{"compound": "tetragonal ordered Mg₀.₂Cd₀.₈S", "space_group": "I4̄", "system": "S-site vacancy (V_S), on the 2c site with fractional coordinates (0, 0.5, 0.25)", "method": "r2SCAN+rVV10 with HSE06 band edges", "(+2/0) level relative to the valence band maximum [eV]": 1.25, "(+2/0) level's depth below the conduction band minimum [eV]": 1.33}